DFT results

Q: What does r²SCAN give for orthorhombic Mn1 P1 Rh1 in Pnma, #62?
A: The magnetic moment is 1.11 μB/atom.
As measured, Mn1 P1 Rh1 (Fe2P type, P-62m) has a saturation moment per atom of 1 μB.

Task: estimate the r²SCAN result for hexagonal AcI$_3$ (actinium(III) iodide) in P6$_3$/m, #176.
Answer: magnetic moment 0.00 μB/atom

Q: What does r²SCAN give for hexagonal B2 Ti2 Zn1 in P-6m2, #187?
A: The magnetic moment is 0.00 μB/atom.

Task: estimate the r²SCAN result for monoclinic At4 Ra1 Sr1 in Pm, #6.
Answer: magnetic moment 0.00 μB/atom

Task: estimate the r²SCAN+rVV10 result for tetragonal Bi2 I2 O8 Th3 in I4mm, #107.
Answer: magnetic moment 0.00 μB/atom

Q: What does r²SCAN+U give for FeWO4 in P-1?
A: The magnetic moment is 0.67 μB/atom.

Task: estimate the r²SCAN result for KCuZr2S4 in R-3m.
Answer: magnetic moment 0.00 μB/atom

Task: estimate the r²SCAN+rVV10 result for rhombohedral Cr2 Ga1 O6 V1 in R3, #146.
Answer: magnetic moment 0.20 μB/atom

Task: estimate the HSE result for triclinic Ag1 F6 Pb1 in P-1, #2.
Answer: magnetic moment 0.00 μB/atom

Q: What does r²SCAN give for tetragonal Ba2 Na2 O5 Zr1 in P4/mmm, #123?
A: The magnetic moment is 0.00 μB/atom.

Q: What does r²SCAN give for rhombohedral Li1 S2 Sm1 in R-3m, #166 (remark: 4f moments left out)?
A: The magnetic moment is 0.00 μB/atom.

Q: What does r²SCAN give for GdHgSb2 in C2221?
A: The magnetic moment is 0.00 μB/atom.

Q: What does r²SCAN+U give for monoclinic Cs1 Fe1 O4 Ti1 in Cm, #8?
A: The magnetic moment is 0.00 μB/atom.

Q: What does r²SCAN give for tetragonal Li1 Na2 Sb2 Sc1 in P-4m2, #115?
A: The magnetic moment is 0.00 μB/atom.

Q: What does r²SCAN give for tetragonal Ca1 Ni1 Sn1 in I4$_1$md, #109?
A: The magnetic moment is 0.00 μB/atom.

Q: What does r²SCAN+U give for triclinic Co3 F14 Rb3 in P-1, #2 (remark: the magnetic order is undecided)?
A: The magnetic moment is 0.30 μB/atom.

Task: estimate the r²SCAN+U result for triclinic Cs3 Ni1 O6 in P-1, #2 (remark: the magnetic order is undecided).
Answer: magnetic moment 0.05 μB/atom

Q: What does r²SCAN give for tetragonal Hg1 Si1 Te4 Zn1 in I-4, #82?
A: The magnetic moment is 0.00 μB/atom.

Task: estimate the r²SCAN+D4 result for monoclinic F1 S1 Sb1 in P2$_1$, #4.
Answer: magnetic moment 0.00 μB/atom

Q: What does GGA-PBE give for tetragonal Na$_4$SnS$_4$ (sodium orthothiostannate) in P-42$_1$c, #114?
A: The magnetic moment is 0.00 μB/atom.

Task: estimate the r²SCAN result for BaAs3 in C2/m.
Answer: magnetic moment 0.00 μB/atom

Q: What does r²SCAN give for triclinic Cs2 O8 Sb1 Sc2 Sm1 in P-1, #2 (remark: 4f moments left out)?
A: The magnetic moment is 0.00 μB/atom.

Q: What does r²SCAN give for tetragonal Mg1 S4 Sn1 Tl2 in I-42m, #121?
A: The magnetic moment is 0.00 μB/atom.

Task: estimate the PBE+U result for orthorhombic Cl2 Fe2 O1 in Fddd, #70.
Answer: magnetic moment 0.00 μB/atom

Q: What does r²SCAN+rVV10 give for Na3Al2Sn2Bi in Cmcm?
A: The magnetic moment is 0.00 μB/atom.

Q: What does r²SCAN give for cubic Ga2 Li1 Ru1 in Fm-3m, #225?
A: The magnetic moment is 0.00 μB/atom.

Q: What does r²SCAN give for tetragonal Al7 Cr1 Ni1 V1 in I4/mmm, #139?
A: The magnetic moment is 0.00 μB/atom.

Task: estimate the r²SCAN result for tetragonal B2 Hf2 Ir1 in P4/mbm, #127.
Answer: magnetic moment 0.00 μB/atom

Task: estimate the r²SCAN result for Fe3Zn in P63/mmc.
Answer: magnetic moment 1.95 μB/atom

Task: estimate the r²SCAN+rVV10 result for trigonal ordered Rb$_{0.5}$Na$_{2.5}$As in P-3m1, #164.
Answer: magnetic moment 0.00 μB/atom

Task: estimate the r²SCAN result for tetragonal Bi2 Ca2 O1 Sr2 in I4/mmm, #139.
Answer: magnetic moment 0.00 μB/atom

Task: estimate the r²SCAN result for tetragonal Al2 In1 Na1 S4 in P4/mcc, #124.
Answer: magnetic moment 0.00 μB/atom